Calculated properties

1. Sr2AuP (P21/m), temperature: 300 K: r2SCAN+rVV10 lattice thermal conductivity κ_L in the a direction 2.0 W/(m K), phonon thermal conductivity along b 2.0 W/(m K), lattice thermal conductivity κ_l in the c direction 2.0 W/(m K)
2. Sr5CaO6 (C2/m), temperature: 600 K: r²SCAN lattice thermal conductivity κ_L in the a direction 3.3 W/(m K), phonon thermal conductivity along b 3.3 W/(m K), lattice thermal conductivity κ_l in the c direction 3.2 W/(m K)
3. HgCd2Se3 (Cc): r2SCAN+rVV10 E_form -0.56 eV atom⁻¹
4. LaTaN3 (Cm): r²SCAN (remark: signs depend on the cell's orientation) electro-optic coefficient r11 8.88 pm/V, electro-optic coefficient r21 7.30 pm/V, electro-optic coefficient r31 6.45 pm/V, electro-optic coefficient r62 4.98 pm/V, electro-optic coefficient r53 2.44 pm/V, electro-optic coefficient r51 1.36 pm/V
5. sodium yttrium bromide (P21/c): r2SCAN+rVV10 E_form -1.93 eV atom⁻¹
6. Ba4Ga6O12S (I-43m): r²SCAN mean on-site force constant Φ_ii of Ba 91 N/m, mean on-site force constant Φ_ii of Ga 390 N/m, mean on-site force constant Φ_ii of O 234 N/m, mean on-site force constant Φ_ii of S 57 N/m
7. Sc2GeSe4 (Fd-3m): r2SCAN+rVV10 (remark: has imaginary modes; without LO-TO splitting) highest Γ-point phonon frequency 284 1/cm
8. holmium oxyfluoride (R-3m), free carriers (electrons): r2SCAN+SOC S at carrier concentration 1e+18 cm⁻³ and T = 900 K -757 uV/K, S at carrier concentration 1e+19 cm⁻³ and T = 900 K -558 uV/K, S at carrier concentration 1e+20 cm⁻³ and T = 900 K -360 uV/K, S at carrier concentration 1e+21 cm⁻³ and T = 900 K -163 uV/K
9. orthorhombic gadolinium indate: HSE optical permittivity ε_opt 4.15, optical refractive index 2.04, birefringence magnitude 0.044, sub-bandgap reflectance 0.117, electronic polarizability 8.07 Å³ per formula unit
10. NbNiAs (Pnma), electrons: r2SCAN+SOC (remark: The undoped crystal's own electrons and holes change the coefficient by 10 μV/K or more up to 10²¹ per cm³ at 300 K, up to 10²¹ at 600 K and up to 10²¹ at 900 K, and the second set's often at heavier doping and lower temperature too. Those values, of which some even have their sign reversed, hang on the overlap, and on giving electrons and holes the same relaxation time. r2SCAN can close a real gap. HSE06 gives these bands no gap) maximum power factor divided by relaxation time at 300 K 16 ×10¹⁰ W/(m K² s), maximum power factor divided by relaxation time at 600 K 19 ×10¹⁰ W/(m K² s), maximum power factor divided by relaxation time at 900 K 11 ×10¹⁰ W/(m K² s)
11. barium cadmium pyrophosphate (P-1), free carriers (electrons): r2SCAN+SOC S at carrier concentration 1e+18 cm⁻³ and T = 600 K -514 uV/K, S at carrier concentration 1e+19 cm⁻³ and T = 600 K -318 uV/K, S at carrier concentration 1e+20 cm⁻³ and T = 600 K -142 uV/K
12. zinc carbonate (Pnma): r²SCAN √⟨u²⟩ per Cartesian component for Zn at 0 K 0.044 angstrom, √⟨u²⟩ per Cartesian component for C at 0 K 0.050 angstrom, √⟨u²⟩ per Cartesian component for O at 0 K 0.058 angstrom
13. BaAg2ZrS4 (I222), free carriers (electrons): HSE06+SOC S at carrier concentration 1e+18 cm⁻³ and T = 600 K -612 uV/K, S at carrier concentration 1e+19 cm⁻³ and T = 600 K -414 uV/K, S at carrier concentration 1e+20 cm⁻³ and T = 600 K -226 uV/K, S at carrier concentration 1e+21 cm⁻³ and T = 600 K -90 uV/K
14. K2SbB3O8 (P21/c), temperature: 600 K: r²SCAN lattice thermal conductivity 0.95 W/(m K), lattice thermal conductivity κ_l in the absence of isotopic disorder 0.96 W/(m K), lattice thermal conductivity at a grain size of 100 nm 0.93 W/(m K), thermal diffusivity due to phonons 0.34 mm²/s, isochoric volumetric heat capacity 2.80 MJ/(m³ K), mode-heat-capacity-weighted average anharmonic linewidth as a percentage of frequency 6.1
15. high-temperature hexagonal barium monoaluminate: r²SCAN pressure derivative of the highest mode frequency 8.2 cm-1/GPa, mode Grüneisen parameter γ of the highest optical phonon 0.79, min. Grüneisen γ (modes ≥ 50 cm-1) 0.05, bulk modulus 94 GPa
16. Tl2CuAsO4 (P21): r²SCAN highest infrared-active longitudinal optical mode frequency 842 1/cm
17. D024 TiPd3 (P63/mmc): r²SCAN plasma frequency ω_p 2.3 eV, root-mean-square Fermi velocity 0.29 ×10⁶ m/s, logarithmic average phonon frequency ω_log 18 meV, root-mean-square phonon energy ħω_2 weighted by electron–phonon coupling 20 meV, EPC constant λ × second moment of the phonon energy ⟨ω²⟩ 91 meV², phonon energy at which the cumulative electron-phonon coupling λ(ω) reaches half its total 19 meV
18. Zn2TeSe (I-42d): r2SCAN+SOC electrical conductivity per relaxation time σ/τ of the undoped material at 900 K 0.00017 ×10¹⁸ per Ω m s
19. SrY2Se4 (Cmcm), temperature: 300 K: r2SCAN+rVV10 cubic-to-harmonic force ratio in percent at classical thermal displacements 19, percentage contribution of four-phonon processes to the scattering of heat-carrying phonons 20, Wigner coherence term as a percentage of total κ_L 11
20. BaTiF5 (C2/c): r2SCAN+U and HSE06 highest infrared-active longitudinal optical mode frequency 680 1/cm
21. Cu2HgSiS4 (I-42m), valence-band holes: HSE06+SOC S at carrier concentration 1e+18 cm⁻³ and T = 900 K 786 uV/K, S at carrier concentration 1e+19 cm⁻³ and T = 900 K 588 uV/K, S at carrier concentration 1e+20 cm⁻³ and T = 900 K 391 uV/K, S at carrier concentration 1e+21 cm⁻³ and T = 900 K 205 uV/K
22. AgHfF5 (Immm), valence-band holes: HSE06+SOC S at carrier concentration 1e+18 cm⁻³ and T = 300 K 753 uV/K, S at carrier concentration 1e+19 cm⁻³ and T = 300 K 555 uV/K, S at carrier concentration 1e+20 cm⁻³ and T = 300 K 358 uV/K, S at carrier concentration 1e+21 cm⁻³ and T = 300 K 168 uV/K
23. CuPtGaO4 (Imma): HSE06+SOC 900 K intrinsic carrier concentration 4.5e+16 cm^-3
24. Gd2OS2 (P21/c), temperature: 300 K: r²SCAN lattice thermal conductivity 3.5 W/(m K), lattice thermal conductivity κ_l in the absence of isotopic disorder 3.6 W/(m K), lattice thermal conductivity at a grain size of 100 nm 2.4 W/(m K), thermal diffusivity due to phonons 1.9 mm²/s, isochoric volumetric heat capacity 1.86 MJ/(m³ K), mode-heat-capacity-weighted average anharmonic linewidth as a percentage of frequency 1.6